Calculated properties

| Compound | Case | Theory | Remark | ⁷¹Ga quadrupolar coupling constant C_Q [MHz] |
|---|---|---|---|---|
| amorphous InGaZnO4 with a low mass density of 5.24 g cm⁻³ | Ga atom (bonded to 4 O; 3.91 Å from the defect) at an O vacancy holding one H (charge -1; as H on metal; the missing O was bonded to 2 In, 1 Ga and 1 Zn; nearest metals Zn at 1.8 Å, Ga at 1.9 Å, In at 2.0 Å, In at 2.6 Å and In at 3.8 Å) | LAK on r2SCAN geometries | such values missed their lab check; a learned potential made the glass; it may ionize in a larger cell; metals trap two of the electrons, and in HSE06 such forms are almost never as stable as charge +1 | -11.6 |